We ran PET-MAD-S 1.6 (machine-learned potential) on Sr3CaN2F2 in R-3m (remark: doubtful: the cell and its end members may not have kept one structure) and found that its Sr₂NF–Ca₂NF mixing energy (Fd3̄m endmembers as reference) is 18.38 meV atom⁻¹.
We ran r2SCAN+D3(BJ)-ATM on ordered Sr₀.₅Ca₁.₅NF in R3̄m, No. 166 (remark: doubtful: it includes the strain energy of another functional's geometry) and found that its Sr₂NF–Ca₂NF mixing energy (Fd3̄m endmembers as reference) is 24.56 meV atom⁻¹.